DFT results

We ran r²SCAN+rVV10 on the reaction O-Zr(C5H5)(NMe2)2* + O3 → O-Zr(NMe2)2(C5H5O3)* (oxidant's insertion; following O-H* + ZrCp(NMe2)3 → O-Zr(C5H5)(NMe2)2* + HNMe2; the grafted Zr is bonded to one O of the surface) on α-cristobalite SiO2(101) terminated by 4.9 non-geminal single silanol groups per nm² (1.63 nm² supercell) (remark: not checked against measurements; one determinant describes ozone poorly) and found that its transition state energy with respect to the isolated reactants is -0.23 eV and its reverse activation energy is 0.66 eV. We ran r²SCAN+rVV10 on the reaction AlMe2(OiPr) → AlMe(OiPr)* + Me* (AlMe2(OiPr) = isopropoxodimethylaluminium) at a full inhibitor layer of butanethiol (bound by BuSH → C4H9S* + ½ H2; 5.7 per nm²) on Ru(0001) (clean surface) (surface cell area 1.57 nm²) (remark: not checked against measurements; an unconfirmed saddle; the inhibitors move aside, over an unknown barrier) and found that its TS energy relative to separated reactants is 1.74 eV and its E_TS − E_IS, with the adsorbed state as initial state (IS) is 2.20 eV. We ran r²SCAN on r²SCAN+rVV10 geometries on the reaction Si-H + H2O → Si-OH + H2 of one molecule with one Si-H bond in amorphous hydrogenated silicon nitride (SiN:H) with 20 atomic percent hydrogen (simulation cell Si44N62H26) (for one reaction site picked to give a low-energy transition state, where H bonded to 1 Si is displaced from Si bonded to 1 H and 3 N, breaking a 1.49 Å bond) (remark: barely checked against measurements; the glass is a bond-switching model; probably about 0.2 eV too low, to judge by coupled cluster on molecules) and found that its ΔE‡ (relative to the separated gas molecule and glass) is 0.83 eV and its activation barrier ΔE‡ referenced to the molecule's most stable precursor state at the bond is 0.48 eV. We ran rev-vdW-DF2//r²SCAN+rVV10 on the reaction [C5H7O2]* + Hf(OiPr)4 → OiPr* + [C5H7O2]Hf(OiPr)3 (Hf(OiPr)4 = tetraisopropoxohafnium) at a full inhibitor layer of acetylacetone (enol) (bound by Hacac + NH2* → C5H7O2* + NH3; 3.4 per nm²), less one molecule per cell, on amorphous Si3N4 with surface densities of 4.3 NH2 and 4.3 NH per nm² (surface cell area 1.16 nm²) (remark: not checked against measurements; its edge-sharing tetrahedra may be unusually reactive; one patch of a glass that a learned potential made; the slab has a lower form) and found that its TS energy relative to separated reactants is 1.88 eV, its energy of the adsorbed products relative to the separated reactants is -0.38 eV and its energy of the separated products relative to the separated reactants is -0.50 eV. When the reaction O-[C4H12NSi]* + Ru(EtCp)2 → O-Ru(EtCp)* + [C4H12NSi]EtCp (Ru(EtCp)2 = bis(ethylcyclopentadienyl)ruthenium) at a full inhibitor layer of bis(dimethylamino)dimethylsilane (bound by SiMe2(NMe2)2 + H* → SiC4H12N* + C2H7N; 1.8 per nm²) on amorphous Al2O3 surface bearing 7.2 OH groups per nm² (surface cell area 1.11 nm²) is calculated with HSE06-D3(BJ)//r²SCAN+rVV10 (remark: not checked against measurements; from a constrained structure, not a true saddle; one patch of a glass that a learned potential made; the slab has a lower form), the TS energy relative to separated reactants is 5.62 eV and the E_TS − E_IS, with the adsorbed state as initial state (IS) is 6.38 eV. We ran r²SCAN+rVV10 on the reaction Ru(tmm)(CO)3 → C7H5O3Ru* + H* (by C-H scission; Ru(tmm)(CO)3 = tricarbonyl(trimethylenemethane)ruthenium) at a full inhibitor layer of (dimethylamino)trimethylsilane (bound by SiMe3(NMe2) → SiC5H14N* + ½ H2; 2.0 per nm²), less one molecule per cell, on bare W(110) (1.48 nm² cell) (remark: not checked against measurements) and found that its TS energy relative to separated reactants is -4.91 eV, its E_TS − E_IS, with the adsorbed state as initial state (IS) is 0.28 eV, its shift of the transition-state energy by the inhibitor, inhibited less uninhibited surface, each at its best site is 0.87 eV and its energy of the adsorbed products relative to the separated reactants is -5.96 eV. When the reaction Ru(EtCp)2 → C14H17Ru* + H* (by C-H scission; Ru(EtCp)2 = bis(ethylcyclopentadienyl)ruthenium) at a full inhibitor layer of trichloro(propyl)silane (bound by Si(nPr)Cl3 → SiC3H7Cl2* + Cl*; 2.0 per nm²) on Cu(111) (clean surface) (surface cell area 1.48 nm²) is calculated with rev-vdW-DF2//r²SCAN+rVV10 (remark: not checked against measurements; an unconfirmed saddle; the inhibitors move aside, over an unknown barrier), the TS energy relative to separated reactants is 0.72 eV, the E_TS − E_IS, with the adsorbed state as initial state (IS) is 1.52 eV and the shift of the transition-state energy by the inhibitor, inhibited less uninhibited surface, each at its best site is 0.38 eV. We ran rev-vdW-DF2//r²SCAN+rVV10 on the reaction O-H* + HfCl4 → O-HfCl3* + HCl at a full inhibitor layer of trimethoxy(propyl)silane (bound by Si(nPr)(OMe)3 + H* → SiC5H13O2* + CH4O; 2.5 per nm²) on amorphous HfO2 with 6.7 OH per nm² (1.19 nm² cell) (remark: not checked against measurements; from a constrained structure, not a true saddle; one patch of a glass that a learned potential made; the true top may be higher) and found that its TS energy relative to separated reactants is 0.80 eV, its E_TS − E_IS, with the adsorbed state as initial state (IS) is 1.66 eV and its shift of the transition-state energy by the inhibitor, inhibited less uninhibited surface, each at its best site is 2.11 eV. We ran optB88-vdW//r²SCAN+rVV10 on the reaction O-H* + Ru(tmm)(CO)3 → O-Ru(CO)3(tmm·H)* (Ru(tmm)(CO)3 = tricarbonyl(trimethylenemethane)ruthenium) at a full inhibitor layer of trimethoxy(propyl)silane (bound by Si(nPr)(OMe)3 + H* → SiC5H13O2* + CH4O; 1.8 per nm²) on O-terminated TiN(111) with 1 ML O on the sites of the next N layer and H on 1/3 of the O atoms (surface cell area 1.62 nm²) (remark: not checked against measurements; from a constrained structure, not a true saddle) and found that its TS energy relative to separated reactants is 0.90 eV, its E_TS − E_IS, with the adsorbed state as initial state (IS) is 1.68 eV and its shift of the transition-state energy by the inhibitor, inhibited less uninhibited surface, each at its best site is 0.27 eV. When the reaction MoO2Cl2 → MoOCl2* + O* at a full inhibitor layer of methanesulfonic acid (bound by MeSO3H → CH3SO3* + ½ H2; 5.9 per nm²) on Mo(110) (clean surface) (surface cell area 1.54 nm²) is calculated with optB88-vdW//r²SCAN+rVV10 (remark: not checked against measurements; an inhibitor lifts off the surface, over an unknown barrier; includes a rearrangement of the surface; the inhibitors move aside, over an unknown barrier; the top may be a constrained point on the way into the layer), the TS energy relative to separated reactants is 0.48 eV and the shift of the transition-state energy by the inhibitor, inhibited less uninhibited surface, each at its best site is 5.11 eV.